DFT results

## gallium orthovanadate (#227)
DFT (r2SCAN) results
formation enthalpy: -2.20 eV per atom